First-principles data

Within rev-vdW-DF2, Rh(EtCp)(CO)2 adsorbed on Rh(111) precovered with 10.2 H per nm² (1.57 nm² cell) (remark: this method missed its lab check on clean surfaces; it may split as it lands) is found to have an adsorption energy relative to that on the clean surface (positive = destabilized) of 0.26 eV. N2 adsorbed on Mo(110) precovered with 1.1 PhMe per nm² (1.75 nm² cell) was studied in r²SCAN+rVV10//rev-vdW-DF2 (remark: the same calculation in rev-vdW-DF2 missed its lab check on clean surfaces; the clean surface's cell may differ in width), where its adsorption energy relative to that on the clean surface (positive = destabilized) equals -0.03 eV. Within r²SCAN+rVV10//rev-vdW-DF2, CHOH adsorbed on Ru(10-15) precovered with 1.8 PhEt per nm² (1.69 nm² cell, PhEt: ethylbenzene) (remark: the same calculation in rev-vdW-DF2 missed its lab check on clean surfaces; the clean surface's cell may differ in width) is found to have an adsorption energy relative to that on the clean surface (positive = destabilized) of 0.05 eV. Within rev-vdW-DF2, BH2 adsorbed on Ir(211) precovered with 1.6 hfac per nm² (1.82 nm² cell, hfac: hexafluoroacetylacetonate) (remark: this method missed its lab check on clean surfaces; an adsorbed state may be short-lived; the clean surface's cell may differ in width) is found to have an adsorption energy relative to that on the clean surface (positive = destabilized) of 0.28 eV. Within r²SCAN+rVV10//rev-vdW-DF2, Si3H8 on Ni/Si-terminated NiSi(111) in the presence of preadsorbed CH2CHCH2 (1.7 × 10¹⁴ cm⁻²) (1.16 nm² cell) (remark: the same calculation in rev-vdW-DF2 missed its lab check on clean surfaces; an adsorbed state may be short-lived) is found to have an adsorption energy relative to that on the clean surface (positive = destabilized) of 0.02 eV. SiH3SiH2* on Co/Si-terminated CoSi(100) bearing 1.3 pre-adsorbed N,N′-diisopropylacetamidinate (iPr-amd) ligands per nm² (1.56 nm² cell, iPr-amd: N,N'-diisopropylacetamidinate) was studied in optB88-vdW//rev-vdW-DF2 (remark: the same calculation in rev-vdW-DF2 missed its lab check on clean surfaces; the clean surface's cell may differ in width), where its adsorption energy relative to that on the clean surface (positive = destabilized) equals -0.15 eV.